Simulation summary

Compound  Space group  System  experiment  Theory  Remark  Result
antifluorite lithium telluride  Fm-3m, #225  (1 1 1) surface  -  r2SCAN+rVV10  -  surface energy σ 0.34 J/m²
Ti4SnC3  P63/mmc  -  -  r2SCAN meta-GGA  -  electron-phonon resistivity at 300 K 21.2 micro-ohm cm
SrSnO3  R-3  -  SrSnO3 (perovskite, Pnma): density 6.434 g/cm³ (from unit-cell volume)  r2SCAN+rVV10  -  mass density 5.79 g/cc; signed distance to the hull of all other phases (positive above) 77 meV per atom; cohesive energy 5.25 eV per atom
Cs2WOF6  Cm  (010) surface  -  r2SCAN meta-GGA  -  surface energy σ 0.33 J/m²
Y3AlO  Pm-3m, #221  spin-orbit: if heavy  -  r2SCAN with the coupling to phonons  -  Sommerfeld coefficient γ (r2SCAN, SOC-corrected where applicable) 9.77 mJ/(mol K²)
Dy6ReO12  P21/c, #14  -  -  r2SCAN meta-GGA  4f moments left out  maximum local magnetic moment 0.42 μ_B; net magnetization 0.00 T; FM stabilisation energy against the most favourable competing order -4 meV per magnetic atom
Ni2GeSi  P21/m  -  -  r2SCAN meta-GGA  -  mass density 7.18 g/cc; signed distance to the hull of all other phases (positive above) 33 meV per atom; cohesive energy 4.83 eV per atom; N(EF) 0.27 per eV per atom
HfZrO4 (HZO)  Pmma, #51  -  -  HSE06 hybrid DFT  -  net magnetization 0.00 μB/atom